According to RPBE//r²SCAN+rVV10, the reaction HCl(g) → Cl(surface) + 1/2 H2(g) on initially bare Mo(110), after adsorbing 3.6 Cl per nm² (0.84 nm² cell) (remark: r2SCAN+rVV10 missed its lab check) has a mean reaction energy (from zero up to this coverage) of -1.65 eV.
According to rev-vdW-DF2//r²SCAN+rVV10, bis(ethylcyclopentadienyl)ruthenium adsorbed on a full inhibitor layer of (dimethylamino)trimethylsilane (bound by SiMe3(NMe2) + H* → SiC3H9* + C2H7N; 2.5 per nm²) on amorphous HfO2 with 6.7×10¹⁴ OH/cm² (cell footprint 1.19 nm²) (remark: not checked against measurements; one patch of a glass that a learned potential made) has a molecular adsorption energy (negative if bound) of -0.78 eV.
At the r²SCAN on r²SCAN+rVV10 geometries level, a Cl atom (in Cl3MoO; bonded to Mo) of reacted MoOCl4 (split into Cl3MoO (on Ir) and Cl (on Ir)) on bare Ir(111) (coverage 0.98 per nm²) (remark: other products may be lower; a charge-transfer final state, so the main line may lie higher) shows a Bader charge of Cl (with the core hole, counting its charge) of 0.04 e and an adsorbate's gain of Bader electrons with the core hole (which overstates the charge transfer) of 0.82.
At the HISS level, Ag on Ga's site in beta-Ga2O3 in C2/m (on the Ga site with 6 O neighbours at a mean 2.00 Å, net spin 0 μB at charge +2 and 1 μB at charge +1) shows a mass-weighted displacement ΔQ between the charge states (+2/+1) of 2.15 amu^½ Å and a largest displacement of an atom between the charge states (+2/+1) of 0.23 Å.
At the RPBE//rev-vdW-DF2 level, an adlayer of atomic O on Si-terminated C49-TiSi2(021) (axes a < c < b) (1.36 nm² cell) (remark: not checked against measurements) shows a mean formation energy per adsorbate (0.7 per nm², against O2(g)) of -3.24 eV, a mean formation energy per adsorbate (2.2 per nm², against O2(g)) of -3.29 eV and a mean formation energy per adsorbate (3.7 per nm², against O2(g)) of -3.29 eV.
At the r²SCAN on HSE06 geometries level, interstitial F next to interstitial H in wurtzite GaN in P63mc (charge +1, spin 1/2, about C1 symmetry, nucleus: N with 1 H at 1.02 Å and 2 Ga at 1.89 to 1.90 Å, with the most spin) (remark: a lower, rearranged state exists) shows a quadrupole coupling eQVzz/h of ¹⁴N of 2.70 MHz and a net spin on the atom (in its Voronoi cell) of 0.716 electrons.
According to transition-state theory with Eckart tunneling on PBE0-D3(BJ)//ωB97X-D3(BJ), the gas-phase ligand exchange Rh(CH2CHCH2)(CO)2 + BH3 → RhH(CO)2 + BH2CH2CHCH2 (remark: not checked against measurements; in ωB97M-V at 300 °C it's limited by the products' separation, so only an upper bound; overstated, as the saddle lies below the reactants) has a log10 of the rate constant in cm³ molecule⁻¹ s⁻¹ (100 °C, high-pressure limit) of -19.4, a log10 of the rate constant in cm³ molecule⁻¹ s⁻¹ (200 °C, high-pressure limit) of -16.6, a log10 of the rate constant in cm³ molecule⁻¹ s⁻¹ (300 °C, high-pressure limit) of -14.8 and a log10 of the rate constant in cm³ molecule⁻¹ s⁻¹ (400 °C, high-pressure limit) of -13.6.
At the ωB97M-V//ωB97X-D3(BJ) level, the gas-phase dissociative ionization e⁻ + MoO2(acac) → MoO2 + acac⁺ (rearranged) + 2 e⁻ (acac: acetylacetonato) (remark: not checked against measurements) shows a thermochemical threshold energy at 0 K of 13.51 eV.
At the transition-state theory on rev-vdW-DF2//r²SCAN+rVV10 level, butanethiol adsorbed on θ-TaN(0001), with a full layer of NH in the places of the next N (A = 0.89 nm², P = 10 Pa) (remark: not checked against measurements; a structure isn't fully relaxed; its electronic state is in doubt) shows a log10 of the equilibrium fractional coverage by the intact molecule, ignoring reactions (250 °C) of -8.7.
According to scalar-relativistic PBE0, the H + Co system (two neutral atoms in free space) (zero of energy at infinitely separated atoms, lowest electronic state obtained) (remark: not checked against measurements) has an interaction energy (0.6 Å apart) of 31.42 eV, an interaction energy (0.7 Å apart) of 17.28 eV, an interaction energy (0.8 Å apart) of 9.321 eV, an interaction energy (0.9 Å apart) of 4.809 eV, an interaction energy (1 Å apart) of 1.725 eV and an interaction energy (1.1 Å apart) of -0.169 eV.
According to B3LYP-D4/C-PCM, acid hydrolysis of the Si–N bond in the silicon nitride cluster model Si(NHSiH3)2(OH)-NHSiH3 by H3O⁺ in aqueous solution (3 additional explicit water molecules, 1 M etchant, associative mechanism) (remark: this method missed its lab check; ωB97M-V's Si-N barriers are far below those from measured etch rates) has a Gibbs energy rise at 25 °C (between the two points that set ωB97M-V's barrier) of 54.3 kJ/mol.
According to LAK on r²SCAN geometries, an In atom (neighbours O at 2.12, 2.13, 2.15, 2.19, 2.29 and 2.37 Å; nearest metal Ga at 3.08 Å; 3.29 Å from the defect) at interstitial H (charge 0; as H on metal; nearest metals Zn at 1.7 Å, Zn at 2.0 Å, Ga at 2.7 Å, Zn at 2.9 Å and In at 3.2 Å) in non-crystalline InGaZnO4 (remark: a learned potential made the glass; this form is never the stable one in HSE06) has a net s spin on the atom (in its PAW sphere) of -0.001 electrons, a net p spin on the atom (in its PAW sphere) of -0.001 electrons and a net d spin on the atom (in its PAW sphere) of 0.000 electrons.